Calculated properties

Ag2In2SSe3 (Pm, no. 6), +2% [010] uniaxial strain by r²SCAN => lattice constant a 5.863 Å, lattice constant b 4.391 Å, lattice constant c 8.572 Å, density 5.375 g/cm³, mean distance to the nearest neighbour 2.511 Å, shortest distance from S to its first shell of neighbours 2.399 Å
InScZr (P6_3/mmc, no. 194) by r²SCAN => lattice constant a 5.037 Å, lattice constant c 6.157 Å, density 6.162 g/cm³, mean distance to the nearest neighbour 2.965 Å
Zn8Se3Te5 (P3m1) by r²SCAN => lattice constant a 4.201 Å, lattice constant c 27.61 Å, density 5.500 g/cm³, mean distance to the nearest neighbour 2.538 Å
Rb2S4SnTh (P2/m, no. 10) by HSE06 => lattice constant a 7.397 Å, lattice constant b 4.238 Å, lattice constant c 7.963 Å, density 4.533 g/cm³, mean distance to the nearest neighbour 2.947 Å, β of the conventional cell 107.5 °